Simulation summary

Within r2SCAN, Ba4HfTi3O12 in No. 107 is found to have a percent a-axis strain at 1% volumetric strain of 0.25 and a percentage lattice strain Δc/c at 1% volume dilatation of 0.50.

Within r2SCAN, BaCaAl4O8 in No. 44 is found to have a percent a-axis strain at 1% volumetric strain of 0.40, a percent change in lattice parameter b per 1% change in volume of 0.26 and a percentage lattice strain Δc/c at 1% volume dilatation of 0.34.

Within r2SCAN, SrAu2O4 in No. 88 is found to have a percent a-axis strain at 1% volumetric strain of 0.44 and a percentage lattice strain Δc/c at 1% volume dilatation of 0.13.

Cd2OSe in No. 122 was studied in r2SCAN, where its percent a-axis strain at 1% volumetric strain equals 0.34 and its percentage lattice strain Δc/c at 1% volume dilatation equals 0.32.

Ca3ZnO4 in P4/mmm was studied in r2SCAN, where its percent a-axis strain at 1% volumetric strain equals 0.35 and its percentage lattice strain Δc/c at 1% volume dilatation equals 0.30.

Within r2SCAN, Sr3NbO6 in P21/c (remark: In frozen waves, with the same functional and other k-points, the mode nearest to the one at 229i cm⁻¹ lies at 209i, so that frequency is doubtful; In frozen waves, with the same functional and other k-points, the mode nearest to the one at 166i cm⁻¹ lies at 147i, so that frequency is doubtful; In frozen waves, with the same functional and other k-points, the mode nearest to the one at 162i cm⁻¹ lies at 147i, so that frequency is doubtful) is found to have a percent a-axis strain at 1% volumetric strain of 0.28, a percent change in lattice parameter b per 1% change in volume of 0.29 and a percentage lattice strain Δc/c at 1% volume dilatation of 0.41.

NbAu2 in No. 191 was studied in r2SCAN, where its percent a-axis strain at 1% volumetric strain equals 0.34 and its percentage lattice strain Δc/c at 1% volume dilatation equals 0.33.

Pb4Zr3TiO12 (PZT 75/25) in No. 107 was studied in r2SCAN, where its percent a-axis strain at 1% volumetric strain equals 0.18 and its percentage lattice strain Δc/c at 1% volume dilatation equals 0.65.

Within r2SCAN, SmRh4B4 in P42/nmc is found to have a percent a-axis strain at 1% volumetric strain of 0.33 and a percentage lattice strain Δc/c at 1% volume dilatation of 0.35.

Within r2SCAN+rVV10, tetragonal BiOCl in P4/nmm is found to have a percent a-axis strain at 1% volumetric strain of 0.10 and a percentage lattice strain Δc/c at 1% volume dilatation of 0.80.

La3CuGeSe7 in No. 173 was studied in r2SCAN+rVV10, where its percent a-axis strain at 1% volumetric strain equals 0.32 and its percentage lattice strain Δc/c at 1% volume dilatation equals 0.36.

Within r2SCAN+rVV10, La3MgBi5 in No. 193 is found to have a percent a-axis strain at 1% volumetric strain of 0.32 and a percentage lattice strain Δc/c at 1% volume dilatation of 0.36.

SrCr2As2 in No. 139 was studied in r2SCAN, where its percent a-axis strain at 1% volumetric strain equals 0.29 and its percentage lattice strain Δc/c at 1% volume dilatation equals 0.43.

Within r2SCAN+U, CuCo2F6 in P42/mnm is found to have a percent a-axis strain at 1% volumetric strain of 0.39 and a percentage lattice strain Δc/c at 1% volume dilatation of 0.22.

Within r2SCAN+U, K2NiF4 (dipotassium nickel tetrafluoride) in No. 139 is found to have a percent a-axis strain at 1% volumetric strain of 0.31 and a percentage lattice strain Δc/c at 1% volume dilatation of 0.38.

Ca2CoSi2O7 in No. 113 was studied in r2SCAN+U, where its percent a-axis strain at 1% volumetric strain equals 0.31 and its percentage lattice strain Δc/c at 1% volume dilatation equals 0.39.

Within r2SCAN, CsBrF4 in Immm is found to have a percent a-axis strain at 1% volumetric strain of 0.56, a percent change in lattice parameter b per 1% change in volume of 0.38 and a percentage lattice strain Δc/c at 1% volume dilatation of 0.05.

Within r2SCAN, wolframite-type gallium orthoniobate is found to have a percent a-axis strain at 1% volumetric strain of 0.27, a percent change in lattice parameter b per 1% change in volume of 0.42 and a percentage lattice strain Δc/c at 1% volume dilatation of 0.31.

Within r2SCAN, Gd2Mo3O12 in C2/c is found to have a percent a-axis strain at 1% volumetric strain of 0.45, a percent change in lattice parameter b per 1% change in volume of 0.44 and a percentage lattice strain Δc/c at 1% volume dilatation of 0.15.

Within r2SCAN, Cr2S3 in P-31c is found to have a percent a-axis strain at 1% volumetric strain of 0.30 and a percentage lattice strain Δc/c at 1% volume dilatation of 0.40.

Ga3AlN4 in No. 8 was studied in r2SCAN, where its percent a-axis strain at 1% volumetric strain equals 0.34, its percent change in lattice parameter b per 1% change in volume equals 0.34 and its percentage lattice strain Δc/c at 1% volume dilatation equals 0.33.

Within r2SCAN+U, Mo2O3 (dimolybdenum trioxide) in No. 167 is found to have a percent a-axis strain at 1% volumetric strain of 0.42 and a percentage lattice strain Δc/c at 1% volume dilatation of 0.15.

MnPd2 in Pnma was studied in r2SCAN, where its percent a-axis strain at 1% volumetric strain equals 0.32, its percent change in lattice parameter b per 1% change in volume equals 0.37 and its percentage lattice strain Δc/c at 1% volume dilatation equals 0.31.

D019 Co3Pt in P63/mmc was studied in r2SCAN, where its percent a-axis strain at 1% volumetric strain equals 0.35 and its percentage lattice strain Δc/c at 1% volume dilatation equals 0.31.